Computed values

ErP [Fm-3m], (110) surface, ending in ErP over ErP by r2SCAN meta-GGA → workfunction 3.93 eV
Ag1 O4 Pd1 Rh1 (1 1 0) surface [Imma], top layer a half layer of Ag, then 2 O by r2SCAN meta-GGA → workfunction 5.08 eV
Ge3 Pr1 Rh1 (0 0 1) surface [I4mm], top layer Pr, then Ge by r2SCAN meta-GGA → workfunction 2.84 eV
C2 La1 Rh1 (1 1 2) surface [P4₁], top layer C, then C and LaC₂ by r2SCAN meta-GGA → workfunction 3.07 eV
Ga6 N1 Zr10 (0001) surface [P3̄1m], top layer 3 Ga, then 3 Zr by r2SCAN meta-GGA → workfunction 4.27 eV
Al13 Ba7 (101̄0) surface [P3̄m1], top layer Ba₃Al, then 2 Al by r2SCAN meta-GGA → workfunction 2.12 eV
rock-salt ScSb [Fm-3m], (111) surface, ending in half a plane of Sb over Sc by r2SCAN+rVV10 → workfunction 5.21 eV
ordered NiGe₀.₅Si₀.₅ (0 0 1) surface [P2₁/m], top layer Ge, then Ni by r2SCAN meta-GGA → workfunction 4.53 eV
Nb3 Se6 V1 (101̄1) surface [P6₃22], top layer Se, then Nb, Se, Se, Nb, Se and V by r2SCAN meta-GGA → workfunction 4.57 eV
La1 Pd1 Sn1 (101̄0) surface [P6̄2m], top layer a half layer of La1 Pd1 Sn1, then Sn by r2SCAN meta-GGA → workfunction 3.66 eV
Ni1 Si3 Sr1 (1 0 1) surface [I4mm], top layer a half layer of Sr, then Si and Si by r2SCAN meta-GGA → workfunction 2.50 eV
Ce1 Ga2 (101̄0) surface [P6/mmm], top layer a half layer of Ce, then Ga by r2SCAN meta-GGA → workfunction 2.65 eV